Relaxed structures from a DFT study of the reaction C8H18O3P* + H2 → OctPO3H2 + H* at a full inhibitor layer of octylphosphonic acid (bound by OctPO3H2 → PC8H18O3* + ½ H2; 5.9 per nm²) on bare Mo(110)

They can include metastable forms and reference structures, such as a clean host or a free molecule. Learned potentials proposed many of the starting structures, and made any amorphous part.

A slab (C72H162Mo88O27P9), relaxed in r2SCAN+rVV10 with the first 44 atoms held:
358
Lattice="12.9631 0 0 -6.1003 11.8623 0 0 0 35" pbc="T T F"
Mo 6.482 0 6
Mo 9.15 0.539 6
Mo 11.819 1.078 6
Mo 1.525 1.618 6
Mo 4.194 2.157 6
Mo 6.863 2.696 6
Mo 9.532 3.235 6
Mo -0.762 3.774 6
Mo 1.906 4.314 6
Mo 4.575 4.853 6
Mo 7.244 5.392 6
Mo -3.05 5.931 6
Mo -0.381 6.47 6
Mo 2.288 7.01 6
Mo 4.957 7.549 6
Mo 7.625 8.088 6
Mo -2.669 8.627 6
Mo 0 9.166 6
Mo 2.669 9.706 6
Mo 5.338 10.245 6
Mo -4.957 10.784 6
Mo -2.288 11.323 6
Mo 0 0 8.223
Mo 2.669 0.539 8.223
Mo 5.338 1.078 8.223
Mo 8.007 1.618 8.223
Mo 10.676 2.157 8.223
Mo 0.381 2.696 8.223
Mo 3.05 3.235 8.223
Mo 5.719 3.774 8.223
Mo 8.388 4.314 8.223
Mo -1.906 4.853 8.223
Mo 0.763 5.392 8.223
Mo 3.431 5.931 8.223
Mo 6.1 6.47 8.223
Mo 8.769 7.01 8.223
Mo -1.525 7.549 8.223
Mo 1.144 8.088 8.223
Mo 3.813 8.627 8.223
Mo 6.482 9.166 8.223
Mo -3.813 9.706 8.223
Mo -1.144 10.245 8.223
Mo 1.525 10.784 8.223
Mo 4.194 11.323 8.223
Mo 11.82 1.094 10.441
Mo 2.291 7.001 10.439
Mo 7.612 8.085 10.442
Mo -2.665 8.613 10.421
Mo 5.335 10.239 10.449
Mo -2.281 11.332 10.449
Mo 9.143 0.539 10.472
Mo 1.536 1.617 10.453
Mo 4.188 2.152 10.482
Mo 6.86 2.699 10.453
Mo 9.534 3.235 10.451
Mo -0.759 3.777 10.467
Mo 1.903 4.31 10.462
Mo 4.571 4.849 10.451
Mo 7.238 5.388 10.453
Mo 9.903 5.922 10.468
Mo -0.384 6.467 10.45
Mo 4.962 7.555 10.48
Mo 0.013 9.177 10.459
Mo 2.673 9.71 10.455
Mo -4.958 10.79 10.456
Mo 0.388 11.857 10.455
Mo 0.012 0.002 12.542
Mo -3.826 9.689 12.497
Mo 5.361 1.06 12.591
Mo 8.043 1.574 12.584
Mo 10.668 2.218 12.637
Mo 0.385 2.695 12.62
Mo 3.08 3.165 12.597
Mo 5.709 3.818 12.65
Mo 8.366 4.293 12.614
Mo -1.931 4.888 12.602
Mo 0.772 5.42 12.624
Mo 3.425 5.897 12.619
Mo 6.065 6.518 12.581
Mo 8.753 7.018 12.603
Mo -1.513 7.53 12.587
Mo 1.11 8.111 12.551
Mo 3.81 8.623 12.605
Mo -1.138 10.224 12.58
Mo 4.199 11.328 12.575
Mo 2.656 0.518 12.745
Mo 6.499 9.21 12.733
Mo 1.53 10.781 12.745
O -3.728 10.805 14.398
O -1.728 6.467 14.509
O 6.257 7.861 14.484
O 1.206 9.311 14.464
O 6.772 10.693 14.53
O 7.95 0.224 14.619
O 2.982 1.743 14.624
O 10.783 2.821 14.733
O 8.263 4.1 14.743
O 3.303 5.483 14.749
O 4.304 11.648 14.746
O 5.431 1.229 14.758
O 0.337 2.721 14.776
O 5.756 4.131 14.794
O 0.812 5.703 14.824
O 8.811 6.97 14.811
O 3.851 8.43 14.836
O -1.222 9.792 14.795
H 8.304 8.278 15.341
H 0.12 7.052 15.392
P -4.9 10.515 15.352
H 11.458 0.437 15.475
P 4.123 1.298 15.547
H 6.547 1.791 15.528
H 1.411 3.283 15.542
H 9.397 4.503 15.544
H 4.461 5.909 15.542
P -2.872 6.516 15.529
P 5.131 7.939 15.524
P 0.05 9.277 15.476
P 3.002 11.684 15.548
P -0.953 2.523 15.581
P 7.014 3.878 15.603
P 2.058 5.332 15.623
H 3.118 9.52 15.57
H -1.942 10.994 15.552
O 8.178 9.091 15.942
O -0.04 7.821 16.017
O 11.968 1.065 16.108
O 7.053 2.422 16.149
O 1.973 3.882 16.162
O 9.95 5.107 16.161
O 4.989 6.528 16.158
O 2.823 10.276 16.185
O -2.18 11.747 16.173
H 1.533 0.606 16.691
H 5.769 9.902 16.743
H 9.49 1.828 16.781
H 4.506 3.282 16.81
H -2.341 8.503 16.777
H 0.511 11.183 16.841
H -0.573 4.488 16.852
H 7.44 5.841 16.868
H 2.536 7.282 16.906
C -4.897 11.45 16.902
C 9.16 0.822 17.044
C -2.697 7.505 17.025
C 5.367 8.925 17.009
C 0.162 10.169 17.046
C 4.168 2.274 17.056
C -0.897 3.475 17.102
C 7.09 4.837 17.121
C 2.164 6.282 17.144
H 7.018 11.547 17.18
H 8.118 0.937 17.347
H 3.12 2.386 17.341
H -3.739 7.637 17.334
H 4.337 9.117 17.326
H -0.889 10.289 17.329
H 11.029 3.572 17.428
H 6.054 4.96 17.443
H 1.129 6.417 17.469
H -3.105 10.628 17.83
H 10.993 0.079 17.944
H 0.97 2.742 17.934
H -0.887 6.755 17.949
H 7.159 8.144 17.944
H 5.989 1.506 17.951
H 8.934 4.055 17.957
H 3.991 5.469 17.985
H 1.936 9.338 17.978
C -4.144 10.831 18.085
C 9.949 0.239 18.218
C 4.944 1.664 18.224
C -0.068 2.886 18.242
C -1.942 6.891 18.198
C 6.102 8.282 18.182
C 0.893 9.53 18.224
C 7.901 4.229 18.264
C 2.955 5.643 18.284
H -4.595 9.87 18.34
H -2.346 5.898 18.416
H 5.688 7.287 18.37
H 4.529 0.68 18.462
H -0.458 1.899 18.508
H 7.485 3.253 18.531
H 2.526 4.666 18.523
H 0.439 8.562 18.452
H 3.438 11.123 18.482
H 2.301 0.875 19.036
H 10.249 2.156 19.16
H 5.246 3.559 19.207
H 0.255 4.799 19.175
H 8.277 6.132 19.197
H -1.717 8.788 19.196
H 6.309 10.154 19.233
H 1.199 11.427 19.198
H 3.329 7.525 19.257
C -4.193 11.749 19.303
C 9.881 1.159 19.432
C -2.07 7.776 19.431
C 5.952 9.136 19.436
C 4.875 2.556 19.456
C -0.113 3.804 19.457
C 7.882 5.147 19.479
C 2.925 6.537 19.515
C 0.821 10.429 19.453
H 0.861 0.058 19.592
H 8.831 1.303 19.721
H 3.825 2.694 19.748
H -3.133 7.889 19.685
H 4.885 9.242 19.673
H -0.229 10.578 19.739
H -1.159 3.951 19.758
H 6.84 5.323 19.78
H 1.881 6.712 19.807
H -2.368 11.079 20.223
H 11.721 0.516 20.342
H 6.712 1.882 20.347
H 1.735 3.168 20.355
H 9.716 4.48 20.381
H 4.744 5.839 20.425
H -0.256 7.128 20.383
H 7.746 8.45 20.401
H 2.651 9.76 20.363
C -3.422 11.21 20.501
C 10.668 0.639 20.627
C 5.661 2.008 20.638
C 0.683 3.289 20.646
C -1.316 7.248 20.641
C 6.683 8.579 20.647
C 1.598 9.89 20.646
C 8.664 4.61 20.667
C 3.69 5.974 20.702
H -3.787 10.207 20.756
H 5.299 1.003 20.886
H 0.332 2.286 20.916
H 8.299 3.608 20.925
H 3.314 4.972 20.942
H -1.676 6.242 20.89
H 6.308 7.574 20.877
H 1.234 8.888 20.903
H 4.213 11.498 20.892
H 2.94 1.254 21.467
H 10.923 2.555 21.575
H 5.933 3.905 21.615
H 0.944 5.208 21.587
H 8.929 6.519 21.623
H -1.101 9.162 21.595
H 6.9 10.48 21.624
H 1.856 11.799 21.603
C 2.589 0.247 21.727
H 3.951 7.871 21.679
C 10.578 1.549 21.845
C 5.581 2.898 21.87
C 0.595 4.203 21.859
C 8.576 5.514 21.888
C 3.597 6.863 21.932
C -1.44 8.152 21.858
C 6.554 9.469 21.874
C 1.51 10.792 21.869
H 1.535 0.367 22.011
H 9.524 1.665 22.132
H -0.459 4.324 22.143
H -2.5 8.257 22.125
H 5.493 9.577 22.135
H 4.528 3.018 22.159
H 7.521 5.636 22.169
H 2.54 6.983 22.209
H 0.457 10.909 22.156
H -1.671 11.485 22.652
H 12.427 0.94 22.762
H 7.427 2.271 22.778
H 2.439 3.595 22.782
H 10.416 4.895 22.814
H 0.397 7.55 22.799
H 8.38 8.843 22.818
H 3.359 10.179 22.783
H 5.432 6.234 22.858
C -2.727 11.6 22.929
C 11.371 1.047 23.044
C 6.37 2.372 23.06
C 1.382 3.701 23.06
C 9.358 5.003 23.088
C 4.374 6.34 23.13
C -0.662 7.657 23.068
C 7.322 8.96 23.085
C 2.303 10.286 23.065
H -3.075 10.595 23.199
H 11.032 0.039 23.313
H 6.031 1.359 23.307
H 1.043 2.691 23.322
H 9.015 3.994 23.348
H -1.003 6.65 23.339
H 1.964 9.277 23.332
H 4.029 5.328 23.378
H 6.97 7.955 23.35
H 3.607 1.659 23.859
H 8.621 0.344 23.999
H -1.369 2.969 23.974
H 6.585 4.276 24.028
H 1.6 5.617 24.004
H -3.388 6.918 24.034
H -0.452 9.585 23.988
H -5.418 10.882 24.012
C 3.269 0.656 24.14
H 4.583 8.247 24.092
C 11.265 1.962 24.256
C 6.261 3.262 24.29
C 1.27 4.608 24.277
C 9.244 5.91 24.306
C -0.782 8.579 24.273
C 7.207 9.878 24.293
C 2.196 11.198 24.28
H 2.213 0.765 24.416
C 4.256 7.235 24.355
H 10.211 2.062 24.538
H -1.839 8.68 24.544
H 5.205 3.351 24.573
H 0.214 4.705 24.555
H 8.187 6.008 24.581
H 3.198 7.326 24.631
H 6.15 9.986 24.563
H 1.142 11.293 24.564
H 5.119 0.052 25.095
H 0.163 1.37 25.196
H 8.124 2.661 25.219
H 3.127 4.007 25.218
H 1.071 7.993 25.231
H -3.91 9.271 25.25
H 4.061 10.611 25.214
C 4.06 0.167 25.344
H -1.865 5.309 25.254
H 6.112 6.631 25.296
C 12.069 1.475 25.453
C 7.066 2.755 25.477
C 2.069 4.11 25.472
C 10.038 5.411 25.504
C 5.053 6.729 25.549
C 0.012 8.099 25.48
C 7.995 9.387 25.499
C 3.004 10.711 25.474
H -2.401 11.056 25.687
H 11.718 0.498 25.793
H 6.719 1.769 25.797
H 1.716 3.129 25.801
H 9.685 4.43 25.831
H -0.342 7.123 25.821
H 7.631 8.414 25.838
H 2.657 9.733 25.813
H 4.702 5.744 25.868
H 3.99 0.865 26.181
H -0.964 2.169 26.294
H 6.991 3.431 26.332
H 1.996 4.795 26.32
H -0.065 8.796 26.317
H -5.038 10.083 26.337
H 2.933 11.404 26.316
H -3.002 6.096 26.352
H 4.976 7.406 26.402

A slab (C64H145Mo88O24P8), relaxed in r2SCAN+rVV10 with the first 44 atoms held:
329
Lattice="12.9631 0 0 -6.1003 11.8623 0 0 0 35" pbc="T T F"
Mo 6.482 0 6
Mo 9.15 0.539 6
Mo 11.819 1.078 6
Mo 1.525 1.618 6
Mo 4.194 2.157 6
Mo 6.863 2.696 6
Mo 9.532 3.235 6
Mo -0.762 3.774 6
Mo 1.906 4.314 6
Mo 4.575 4.853 6
Mo 7.244 5.392 6
Mo -3.05 5.931 6
Mo -0.381 6.47 6
Mo 2.288 7.01 6
Mo 4.957 7.549 6
Mo 7.625 8.088 6
Mo -2.669 8.627 6
Mo 0 9.166 6
Mo 2.669 9.706 6
Mo 5.338 10.245 6
Mo -4.957 10.784 6
Mo -2.288 11.323 6
Mo 0 0 8.223
Mo 2.669 0.539 8.223
Mo 5.338 1.078 8.223
Mo 8.007 1.618 8.223
Mo 10.676 2.157 8.223
Mo 0.381 2.696 8.223
Mo 3.05 3.235 8.223
Mo 5.719 3.774 8.223
Mo 8.388 4.314 8.223
Mo -1.906 4.853 8.223
Mo 0.763 5.392 8.223
Mo 3.431 5.931 8.223
Mo 6.1 6.47 8.223
Mo 8.769 7.01 8.223
Mo -1.525 7.549 8.223
Mo 1.144 8.088 8.223
Mo 3.813 8.627 8.223
Mo 6.482 9.166 8.223
Mo -3.813 9.706 8.223
Mo -1.144 10.245 8.223
Mo 1.525 10.784 8.223
Mo 4.194 11.323 8.223
Mo 11.821 1.087 10.435
Mo 1.54 1.606 10.431
Mo 6.856 2.71 10.442
Mo 4.97 7.56 10.44
Mo 5.331 10.237 10.441
Mo -2.287 11.313 10.447
Mo 9.144 0.554 10.459
Mo 4.206 2.156 10.457
Mo 9.529 3.235 10.459
Mo -0.775 3.762 10.471
Mo 1.899 4.323 10.457
Mo 4.578 4.87 10.458
Mo 7.248 5.399 10.466
Mo 9.902 5.929 10.461
Mo -0.383 6.459 10.464
Mo 2.287 7.013 10.466
Mo 7.627 8.092 10.461
Mo -2.664 8.61 10.458
Mo 0.001 9.155 10.5
Mo 2.659 9.707 10.453
Mo -4.95 10.78 10.455
Mo 0.382 11.845 10.464
Mo 0.352 2.628 12.526
Mo 3.414 5.938 12.538
Mo 4.165 11.342 12.493
Mo 0.078 0.009 12.588
Mo 2.614 0.568 12.595
Mo 5.356 1.07 12.587
Mo 8.005 1.611 12.566
Mo 3.11 3.185 12.601
Mo 5.694 3.838 12.629
Mo 8.351 4.287 12.648
Mo -1.911 4.806 12.565
Mo 8.741 7.038 12.636
Mo 1.097 8.074 12.616
Mo 3.841 8.621 12.63
Mo 6.401 9.223 12.577
Mo -3.779 9.724 12.647
Mo -1.192 10.224 12.627
Mo 10.692 2.147 12.741
Mo 0.812 5.35 12.674
Mo 6.061 6.553 12.657
Mo -1.494 7.453 12.669
Mo 1.584 10.801 12.732
H 2.511 4.78 13.668
O 0.569 3.782 14.431
O 6.578 10.562 14.42
O 10.569 0.63 14.475
O 2.833 1.744 14.483
O 1.306 9.496 14.48
O 8.065 0.445 14.576
O 11.021 3.624 14.56
O 8.738 7.117 14.744
O 3.713 8.325 14.748
O 5.284 1.185 14.806
O 5.643 4.173 14.795
O 8.191 4.159 14.83
O -1.707 6.954 14.836
O -3.975 9.897 14.786
O -1.129 9.972 14.827
O 5.919 7.039 14.957
H 11.943 1.338 15.294
P -0.622 3.453 15.334
H 4.372 5.211 15.308
H 3.42 9.915 15.343
P 9.362 0.279 15.375
P 3.909 1.273 15.47
P 0.166 9.521 15.509
P 7.651 10.139 15.456
H -2.127 10.978 15.534
H 6.344 1.862 15.577
P 6.904 3.938 15.624
P -3.025 6.864 15.627
P 4.54 7.324 15.556
H -0.576 7.518 15.592
H 6.906 8.088 15.623
H 9.283 4.831 15.66
O 3.808 5.929 15.703
O -0.544 1.976 15.881
O 3.434 10.701 15.956
O 0.066 8.097 16.14
O -2.518 11.735 16.073
O 6.869 2.487 16.192
O 7.147 8.866 16.213
O 9.789 5.449 16.281
H 1.19 0.397 16.457
H 9.642 2.291 16.56
H 4.169 3.321 16.637
H -0.304 5.439 16.558
H 0.799 11.533 16.599
H -2.569 8.89 16.744
C -0.534 4.409 16.843
H 7.273 5.938 16.799
C -5.302 11.308 16.815
C 9.379 1.274 16.873
C 3.834 2.321 16.92
C 0.394 10.579 16.943
H 4.724 9.138 16.985
H 6.599 11.464 17.032
H 2.764 2.407 17.142
C 6.909 4.954 17.098
C -2.952 7.92 17.07
H 8.343 1.334 17.204
H -1.549 4.418 17.242
C 4.483 8.093 17.182
H -0.637 10.793 17.249
H 5.861 5.08 17.387
H -3.991 8.081 17.369
H 3.411 8.068 17.415
H 1.466 4.052 17.603
H 11.304 0.782 17.753
H -3.545 10.593 17.842
H 5.627 1.578 17.876
C 0.429 3.914 17.924
H 8.736 4.166 17.949
H 2.213 9.917 17.91
C 10.25 0.798 18.037
H -1.113 7.189 17.952
C 4.589 1.789 18.14
H 0.278 2.841 18.092
H 6.338 7.495 18.1
C 1.151 10.022 18.146
C -4.582 10.834 18.078
C -2.151 7.361 18.244
C 7.717 4.397 18.269
H 3.872 11.635 18.304
C 5.294 7.634 18.382
H 0.774 9.021 18.383
H -5.049 9.912 18.44
H 4.146 0.838 18.452
H -2.562 6.391 18.54
H 7.273 3.455 18.605
H 1.896 0.963 18.821
H 4.926 6.673 18.759
H 10.444 2.713 19.008
H 4.933 3.749 18.964
H 7.441 0.076 19.111
H 0.444 5.729 19.084
H 8.172 6.342 19.061
H -1.791 9.289 19.127
H 5.526 9.656 19.057
C 1.496 0.011 19.193
C 0.182 4.673 19.227
C 10.077 1.707 19.252
C 4.559 2.773 19.299
H -0.894 4.66 19.445
C 7.767 5.388 19.423
C -2.185 8.31 19.431
C 0.977 10.932 19.356
H 0.457 0.212 19.478
H 9.007 1.825 19.47
C 5.219 8.69 19.482
H 3.519 2.939 19.602
H -0.095 11.049 19.57
H -3.228 8.487 19.726
H 6.746 5.605 19.756
H 4.175 8.814 19.795
H -2.769 11.255 20.133
H 6.411 2.147 20.205
H 2.009 4.133 20.229
H 11.859 1.092 20.288
H 9.631 4.77 20.308
H -0.344 7.686 20.35
C 0.931 4.12 20.43
H 7.12 8.232 20.371
H 2.76 10.337 20.398
C -3.814 11.433 20.42
C 10.788 1.196 20.498
C 5.367 2.311 20.503
H 0.658 3.066 20.576
C 8.586 4.913 20.612
C -1.4 7.8 20.628
C 1.688 10.434 20.606
H 10.428 0.186 20.735
C 6.082 8.383 20.694
H 4.996 1.334 20.838
H -4.195 10.462 20.766
H 8.228 3.926 20.93
H -1.749 6.793 20.892
H 1.332 9.425 20.854
H 5.764 7.432 21.14
H 2.609 1.54 21.236
H 5.689 4.274 21.326
H 6.378 10.423 21.322
H 7.942 0.499 21.54
H 10.987 3.101 21.478
H 8.886 6.863 21.476
C 2.242 0.562 21.574
H 0.96 5.946 21.564
H -1.164 9.715 21.574
C 10.615 2.095 21.715
C 5.316 3.297 21.661
C 0.66 4.901 21.709
C 8.519 5.877 21.79
C -1.51 8.709 21.842
C 6.041 9.472 21.757
C 1.493 11.354 21.803
H 1.196 0.722 21.867
H 9.546 2.216 21.934
H 4.268 3.457 21.945
H -0.422 4.925 21.899
H 0.42 11.457 22.014
H 7.468 6.027 22.067
H -2.569 8.822 22.113
H 5.001 9.634 22.068
H -2.006 11.845 22.511
H 7.158 2.718 22.616
H -0.567 1.453 22.728
H 2.449 4.283 22.727
H 7.929 8.988 22.67
C 3.041 0.115 22.792
H -2.607 5.306 22.756
H 0.329 8.114 22.783
H 3.283 10.776 22.843
C 6.101 2.848 22.885
C 1.372 4.337 22.93
C 11.329 1.574 22.954
C 9.294 5.412 23.012
C -0.732 8.21 23.049
C 6.887 9.143 22.979
H 1.046 3.303 23.1
C 2.213 10.888 23.06
H -3.406 10.987 23.113
H 10.96 0.57 23.196
H 5.751 1.857 23.197
H 8.956 4.408 23.296
H -1.066 7.197 23.307
H 1.856 9.889 23.341
H 6.556 8.184 23.399
H 3.286 2.077 23.632
H 6.338 4.806 23.735
H 7.186 11.162 23.65
H 8.493 0.974 23.932
H -1.428 3.484 23.91
H -3.481 7.353 23.913
C 2.949 1.087 23.96
H 1.454 6.191 24.01
H -0.541 10.126 23.998
C 5.991 3.816 24.055
C 6.837 10.209 24.064
H 1.894 1.208 24.236
C 11.183 2.479 24.169
C 1.147 5.156 24.194
C 9.154 6.349 24.205
C 2.04 11.844 24.232
H 4.934 3.935 24.317
C -0.866 9.114 24.266
H 7.071 0.098 24.447
H 10.12 2.59 24.413
H 0.073 5.197 24.409
H 5.793 10.374 24.355
H 8.092 6.445 24.463
H -1.927 9.203 24.532
H 4.805 0.533 24.933
H 7.834 3.242 25.044
H -4.258 9.673 25.022
C 3.747 0.651 25.18
H 0.039 1.863 25.17
H 2.97 4.615 25.235
H -1.963 5.794 25.196
H 0.985 8.524 25.227
C 6.774 3.367 25.281
C 7.659 9.846 25.291
H 3.836 11.261 25.29
C 11.937 1.97 25.389
C 1.891 4.609 25.405
C -3.027 5.887 25.426
C -0.077 8.618 25.469
C 2.77 11.394 25.488
H 6.407 2.405 25.649
H 1.597 3.578 25.616
H -2.708 11.553 25.56
H 11.568 0.99 25.701
H 9.589 4.908 25.767
H -0.427 7.633 25.788
H 7.287 8.929 25.755
H 2.381 10.44 25.849
H 3.673 1.381 25.988
H -5.328 10.637 26.043
H 6.698 4.089 26.096
H -1.125 2.651 26.236
H 8.77 0.261 26.295
H 1.692 5.203 26.3
H -3.127 6.587 26.257
H -0.166 9.298 26.319
